Simulation summary

Calculations on an O atom (neighbours Ga at 1.87 Å (which has 4 O), Zn at 1.98 Å (3 O), Zn at 2.01 Å (5 O), Zn at 2.15 Å (4 O); 2.55 Å from the defect) at an O vacancy holding one H (charge +1; as H on metal; the missing O was bonded to 1 In and 3 Zn; nearest metals Zn at 1.9 Å, Zn at 1.9 Å, Zn at 1.9 Å, In at 2.4 Å and Zn at 3.4 Å) in non-crystalline In–Ga–Zn oxide with [In]:[Ga]:[Zn] = 1:1:4 with LAK ΔSCF on r2SCAN geometries (remark: not checked against measurements; a learned potential made the glass; without the cell's charged background, about 0.2 eV higher per unit of positive charge) yield a core-level O 1s binding-energy shift (relative to its element's mean in the defect-free film) of 0.13 eV.
Calculations on Ir (Fm-3m) (in tension along [111], other stresses relaxed) with RPBE (remark: past the first instability in r2SCAN) yield a true tensile stress (at 10% tensile strain) of 38.9 GPa, a true tensile stress (at 12.5% tensile strain) of 42.3 GPa, a true tensile stress (at 15% tensile strain) of 43.6 GPa, a true tensile stress (at 17.5% tensile strain) of 43.9 GPa, a true tensile stress (at 20% tensile strain) of 43.4 GPa and a true tensile stress (at 22.5% tensile strain) of 41.9 GPa.
Calculations on tricarbonyl(trimethylenemethane)ruthenium adsorbed on a full inhibitor layer of acetylacetone (enol) (bound by Hacac + NH2* → C5H7O2* + NH3; 3.4 per nm²) on a-Si3N4 with 4.3 NH2/nm² and 4.3 NH/nm² (1.16 nm² cell) with r2SCAN+rVV10 (remark: one patch of a glass that a learned potential made; the slab has a lower form) yield a shortest distance from the molecule's H to an inhibitor's H of 2.27 Å, a height of the precursor's Ru above the undisturbed layer's top heavy atom of 2.2 Å and a net Bader charge of the adsorbed molecule of 0.00 e.
Calculations on HI adsorbed on I-precovered Mo(110) with 6.2 I atoms per nm² (1.12 nm² cell) with rev-vdW-DF2 (remark: this method missed its lab check on clean surfaces; an adsorbed state may be short-lived) yield a change in adsorption energy from the clean surface (positive if weaker) of 0.60 eV.
Calculations on Fe in an interstitial position in 4H-silicon carbide (net spin 3 μB at charge +1 and 2 μB at charge 0, in a metastable form at charge +1) with r2SCAN + one-dimensional multiphonon theory with HSE06 coupling (remark: the carrier changes its orbital on the way; from an extrapolated curve; other routes probably dominate; such values missed their lab check badly, and real capture can be far faster) yield a direct multiphonon capture cross-section at 300 K (electron capture at charge +1) of 2.1e-20 cm² and a direct multiphonon capture cross-section at 300 K (hole capture at charge 0) of 2.5e-19 cm².
With r2SCAN+rVV10, we obtain for tetragonal (P42/nmc) HfO2 with Y on 12.5% of the cation sites and F on 6.25% of the anion sites (stress-free, one quasi-random Hf28Y4O60F4 cell) (remark: the tetragonal cell is distorted, and is tetragonal only on average) an effective coordination number of F of 2.3 and a mean bond length of F of 2.153 Å.
With scalar-relativistic Hartree-Fock, we obtain for a pair of neutral Ti and La atoms in vacuum (lowest electronic state found, head-on collision, by centre-of-mass energy) (remark: not checked against measurements) a distance of closest approach (at 3 eV) of 2.137 Å, a distance of closest approach (at 10 eV) of 1.761 Å, a distance of closest approach (at 30 eV) of 1.450 Å, a distance of closest approach (at 100 eV) of 1.134 Å, a distance of closest approach (at 300 eV) of 0.872 Å and a distance of closest approach (at 1000 eV) of 0.613 Å.
With r2SCAN+rVV10, we obtain for one Kr atom in a-HfO2 (at one cell's lowest site, centred 1.68 Å from the nearest atom of the undisturbed glass, closest contact Kr to O 2.65 Å, at rest) (remark: a learned potential made the glass; bonds of the glass change) a harmonic wavenumber of the guest with the glass held still (highest mode) of 180 cm-1, a harmonic wavenumber of the guest with the glass held still (2nd highest mode) of 140 cm-1 and a harmonic wavenumber of the guest with the glass held still (3rd highest mode) of 130 cm-1.
With HSE06 on r2SCAN geometries, we obtain for an O atom (bonded to 3 Ga and 1 Zn; 2.64 Å from the defect) at an O vacancy holding one H (charge +1; as H on metal; the missing O was bonded to 3 Ga; nearest metals Ga at 1.9 Å, Ga at 2.3 Å, Ga at 2.3 Å, Zn at 2.5 Å and Ga at 3.4 Å) in non-crystalline In–Ga–Zn oxide with [In]:[Ga]:[Zn] = 1:2:1 (remark: such values missed their lab check; a learned potential made the glass) a quadrupole coupling C_Q of ¹⁷O of 3.60 MHz.
With DFT-PBEsol, we obtain for La-doped wurtzite Al0.75Sc0.25N with La on 8.33% of cation sites ((0001) film at -3% biaxial strain, one quasi-random Al32Sc12La4N48 cell) (remark: not checked against measurements) a longitudinal sound speed along c at open circuit of 8.42 km/s.
With ωB97M-V//ωB97X-D3(BJ), we obtain for the gas-phase dissociation GeCl(NMe2)2⁻ → Ge(NMe2)2⁻ + Cl (remark: not checked against measurements) a dissociation energy at 0 K of 4.66 eV.
With ωB97M-V//ωB97X-D3(BJ), we obtain for the gas-phase dissociative electron attachment e⁻ + SiH2Et → SiHEt⁻ + H (remark: not checked against measurements) a thermochemical threshold energy at 0 K of 2.08 eV.
Calculations on BBB adspecies on the Al termination of Al3Ti(110) with rev-vdW-DF2 (remark: the surface itself rearranges) yield a shortest bond from adsorbate B to surface Al of 2.07 Å, a shortest bond from adsorbate B to surface Ti of 2.20 Å and a longest B-B bond length within the adsorbate of 1.67 Å.
Calculations on a C atom (in C2H5; bonded to 2 H and C, and to 2 Ru of the surface) of reacted RuCpEt(CO)2 (split into C7H5O2Ru (on Ru) and C2H5 (on Ru)) on Ru(0001), with a quarter layer of O in hcp hollows (2×2) (coverage 0.99 per nm²) with r2SCAN ΔSCF on r2SCAN+rVV10 geometries (remark: not checked against measurements; other products may be lower) yield a core-level C 1s binding-energy shift (relative to C bonded to 2 H, C and Ru in gaseous RuCpEt(CO)2, after adding the adsorbate-free surface's work function) of -0.54 eV, an initial-state part of the C 1s shift (relative to C bonded to 2 H, C and Ru in gaseous RuCpEt(CO)2, after adding the adsorbate-free surface's work function) of 1.88 eV and a final-state (screening) part of the C 1s shift (relative to C bonded to 2 H, C and Ru in gaseous RuCpEt(CO)2, after adding the adsorbate-free surface's work function) of -2.42 eV.
With HSE06-D3(BJ)//r2SCAN+rVV10, we obtain for the reaction SiH2Cl2(g) → SiH2Cl* + Cl* (dissociative adsorption) at two bonded surface atoms (bare Ge and bare Ge) on hydrogen-passivated germanium (110) surface outside the reaction site (1.36 nm² cell) (remark: not checked against measurements) an adsorption energy before reaction (negative if bound) of -0.50 eV and a reaction energy (from the separated reactants to the product) of -1.79 eV.
Calculations on an O atom (bonded to 2 Ga and 1 Zn; 2.44 Å from the defect) at interstitial H (charge -1; as H on metal; nearest metals Ga at 1.7 Å, Zn at 1.8 Å, Ga at 2.2 Å, Ga at 2.6 Å and In at 3.5 Å) in non-crystalline In–Ga–Zn oxide with [In]:[Ga]:[Zn] = 1:3:6 with DFT-r2SCAN (remark: not checked against measurements; a learned potential made the glass; usually not the lowest form at this charge; without the cell's charged background, about 0.2 eV higher per unit of positive charge; with the core hole its sign may differ) yield an initial-state O 1s binding-energy shift (relative to its element's mean in the defect-free film) of -0.48 eV and an initial-state O 1s binding-energy shift (relative to the same atom without the defect) of -0.41 eV.